{"compound": "o-hafnium dioxide", "space_group": "Pca2_1", "system": "F_O-F_O, charge -1, spin 1/2, on the O site with 3 Hf at a mean 2.10 Å and the O site with 4 Hf at a mean 2.18 Å, about C1 symmetry, nucleus: Hf with 5 O at 2.10 to 2.21 Å and 2 F at 2.12 to 2.20 Å, 3.44 Å from the atom with the most spin", "method": "PBEsol on HSE06 geometries", "remark": "this charge is never the stable one; the electron may be partly the host's own", "Voronoi spin population of the atom [electrons]": 0.127}